DFT results

According to r2SCAN, orthorhombic NaSrFeF6 in No. 19 (element: Na) has an E_hull after complete Na extraction of 8 meV per atom.
According to r2SCAN, Na2NiTiO4 in Pmma (element: Na) has an E_hull after complete Na extraction of 151 meV per atom.
According to r2SCAN+U, alpha-NaMnO2 in C2/m has an E_hull after complete Na extraction of 52 meV per atom.
According to r2SCAN+U, NaMnP2O7 in C2 (element: Na) has an E_hull after complete Na extraction of 38 meV per atom.
According to r2SCAN, rhombohedral Na4V2(PO4)3 in No. 167 (element: Na) has an E_hull after complete Na extraction of 26 meV per atom.